Calculated properties

formula  space group  system  theory  remark  distance between the Si-B neighbours that the load stretches most (at 17.2% tensile strain) [Å]
Si  Fd3̄m, No. 227  ordered substitutional alloy with B occupying 1/32 of the Si sites, neutral Si31B cell of symmetry I-43m, in tension along [111], other stresses relaxed  r²SCAN  past the peak, where the crystal may have given way  3.573